Calculated properties

| Crystal | Space group | Case | Functional | Result |
|---|---|---|---|---|
| MgBi2 | P6/mmm, no. 191 | lattice parameters set to AgBi2 values | DFT-PBE | mean nearest-neighbor separation 3.216 Å; average nearest-neighbor distance at the 14-coordinate Mg site 3.541 Å |
| ordered Hf0.75Zr0.25O2 | P1, no. 1 | [010], [001] shear strain component = +3% | DFT (r2SCAN) | mean nearest-neighbor separation 2.069 Å; shortest O–neighbor distance in the first coordination shell 2.027 Å; largest O–ligand distance in the first coordination shell 2.299 Å |
| Hf2Zr4C3N3 | Cm, no. 8 | lattice parameters set to Hf2Ti4C3N3 values | DFT (r2SCAN) | mean nearest-neighbor separation 2.183 Å; average nearest-neighbor distance at the 6-coordinate Zr site 2.205 Å |
| ordered Mg0.5Zn0.5O | C2/m, no. 12 | lattice parameters set to MgMnO2 values | DFT (r2SCAN) | mean nearest-neighbor separation 2.140 Å; average nearest-neighbor distance at the 6-coordinate Zn site 2.179 Å |
| BiAsN2F2 | C2/c | +3% shear strain between [001] and [010] | PBE+D3(BJ) | mean nearest-neighbor separation 1.833 Å; shortest As–neighbor distance in the first coordination shell 1.730 Å; largest As–ligand distance in the first coordination shell 1.802 Å |
| MgSn3Zn2O6 | P4mm, no. 99 | lattice parameters set to CdSn3Zn2O6 values | r2SCAN+rVV10 | mean nearest-neighbor separation 2.097 Å; average nearest-neighbor distance at the 4-coordinate Mg site 1.966 Å |
| Mg3SSe2 | P3m1, no. 156 | -1.5% [11-20] uniaxial strain, lateral dimensions fixed | DFT-PBE | mean nearest-neighbor separation 2.513 Å; shortest Mg–neighbor distance in the first coordination shell 2.457 Å; largest Mg–ligand distance in the first coordination shell 2.583 Å |
| InAl3PSbAs2 | Amm2, no. 38 | lattice parameters set to GaAl3PSbAs2 values | DFT-PBE | mean nearest-neighbor separation 2.474 Å; average nearest-neighbor distance at the 4-coordinate In site 2.627 Å |
| CuAu-ordered Ga2SbAs | P-4m2 | +1% biaxial strain in the (001) plane, other dimensions held | DFT-PBE | mean nearest-neighbor separation 2.582 Å; shortest As–neighbor distance in the first coordination shell 2.554 Å; largest As–ligand distance in the first coordination shell 2.554 Å |
| GeSb2S4 | R-3m, no. 166 | lattice parameters set to GeSb2Se4 values | rVV10 | mean nearest-neighbor separation 2.729 Å; average nearest-neighbor distance at the 6-coordinate S site 2.926 Å |
| VSnS4 | P3m1 | -2.25% biaxial strain in the (0001) plane, other dimensions held | PBE+D3(BJ) | mean nearest-neighbor separation 2.450 Å; shortest Sn–neighbor distance in the first coordination shell 2.509 Å; largest Sn–ligand distance in the first coordination shell 2.511 Å |
| ordered In0.5Al0.5N | P3m1, no. 156 | lattice parameters set to GaAlN2 values | DFT-PBEsol | mean nearest-neighbor separation 1.854 Å; average nearest-neighbor distance at the 4-coordinate In site 2.007 Å |
| AlTaO4 | C2/m, no. 12 | +1.5% equibiaxial strain in (001), other strain components zero | DFT-PBE | mean nearest-neighbor separation 1.899 Å; shortest O–neighbor distance in the first coordination shell 1.827 Å; largest O–ligand distance in the first coordination shell 2.179 Å |
| NbTaV2Si4 | Pmmm, no. 47 | lattice parameters set to HfTaV2Si4 values | DFT-PBEsol | mean nearest-neighbor separation 2.534 Å; average nearest-neighbor distance at the 12-coordinate Nb site 2.765 Å |
| YInGaN3 | Imm2, no. 44 | lattice parameters set to YInAlN3 values | DFT-PBE | mean nearest-neighbor separation 2.207 Å; average nearest-neighbor distance at the 6-coordinate Ga site 2.233 Å |
| ordered Mg0.5Zn0.5F2 | Cmmm, no. 65 | [010], [001] shear strain component = +4.5% | DFT-PBE | mean nearest-neighbor separation 2.020 Å; shortest F–neighbor distance in the first coordination shell 2.011 Å; largest F–ligand distance in the first coordination shell 2.106 Å |
| In5NAs4 | R3m, no. 160 | [0001], [1-100] shear strain component = +2.25% | DFT (r2SCAN) | mean nearest-neighbor separation 2.494 Å; shortest In–neighbor distance in the first coordination shell 2.164 Å; largest In–ligand distance in the first coordination shell 2.643 Å |
| CdCl2 | R-3m | on the lattice of CdBr2 | PBE+D3(BJ) | mean nearest-neighbor separation 2.689 Å; average nearest-neighbor distance at the 3-coordinate Cl site 2.689 Å |
| ordered Ti0.5Zr0.5O2 | R-3m, no. 166 | lattice parameters set to HfZrO4 values | DFT-PBEsol | mean nearest-neighbor separation 2.148 Å; average nearest-neighbor distance at the 8-coordinate Ti site 2.151 Å |
| ordered VSe1.5Te0.5 | - | two-dimensional crystal, biaxial in-plane strain ε = +2.4% | DFT-PBE | mean nearest-neighbor separation 2.559 Å; distance between the outermost atomic planes 3.399 Å; shortest Te–neighbor distance in the first coordination shell 2.742 Å; largest Te–ligand distance in the first coordination shell 2.742 Å |
| YScAlN3 | Imm2, no. 44 | -3% equibiaxial strain in (010), other strain components zero | DFT-PBEsol | mean nearest-neighbor separation 2.091 Å; shortest Sc–neighbor distance in the first coordination shell 2.093 Å; largest Sc–ligand distance in the first coordination shell 2.324 Å |
| half-Heusler TiPtGe | F-43m | +1% biaxial strain in the (111) plane, other dimensions held | DFT-PBEsol | mean nearest-neighbor separation 2.571 Å; shortest Pt–neighbor distance in the first coordination shell 2.571 Å; largest Pt–ligand distance in the first coordination shell 2.584 Å |
| HfSnS4 | - | two-dimensional crystal, uniaxial Δa/a_0 = +4.5% at fixed transverse dimensions, with a the shortest lattice vector | DFT-PBEsol | mean nearest-neighbor separation 2.570 Å; distance between the outermost atomic planes 2.861 Å; shortest S–neighbor distance in the first coordination shell 2.566 Å; largest S–ligand distance in the first coordination shell 2.595 Å |
| NaAsSe2 | R-3m | on the lattice of AgAsSe2 | DFT (r2SCAN) | mean nearest-neighbor separation 2.735 Å; average nearest-neighbor distance at the 6-coordinate Na site 2.872 Å |